{"formula": "VMnRh6", "sg": "P4/mmm", "xc": "r2SCAN + SOC", "orbital moment per Mn atom (M ∥ c) [μB]": 0.017, "μ_orb of Mn (spins ∥ a) [μB]": 0.020}
{"formula": "Ni3Pt2", "sg": "R-3m", "xc": "r2SCAN + SOC", "orbital moment per Pt atom (M ∥ c) [μB]": 0.033, "μ_orb of Pt (spins ∥ a) [μB]": 0.064}
{"formula": "YCo3Zn2", "sg": "P6/mmm", "xc": "r2SCAN + SOC", "orbital moment per Y atom (M ∥ c) [μB]": -0.008, "orbital moment per Zn atom (M ∥ c) [μB]": 0.001, "μ_orb of Y (spins ∥ a) [μB]": -0.015, "μ_orb of Zn (spins ∥ a) [μB]": -0.002}
{"formula": "Fe6YSi6", "sg": "P6/mmm", "xc": "r2SCAN + SOC", "orbital moment per Fe atom (M ∥ c) [μB]": 0.047, "μ_orb of Fe (spins ∥ a) [μB]": 0.047}